When the (1 1 0) surface plane of α-calcium metal (thickness t = 5.8 Å) is calculated with WC (remark: doubtful: it includes the strain energy of another functional's geometry), the surface energy is 0.59 J/m^2. When the (1 1 0) surface plane of rock-salt tantalum(IV) carbide (Fm-3m, no. 225) (thickness t = 7.8 Å) is calculated with PET-OMAD-S (machine-learned potential), the surface energy is 3.48 J/m^2. Experiment gives TaC (phase not stated) a mean surface energy of 1.29 J/m² (1373 K).